First-principles data

Calculations on Au2CdSiSeTe3 (No. 8) (on the lattice of Ag2CdSiSeTe3) with HSE06 hybrid DFT yield a calculated Eg^dir of 0.405 eV. Calculations on KNa2CuO2 (No. 107) with DFT-LDA yield a calculated Eg^dir of 1.845 eV.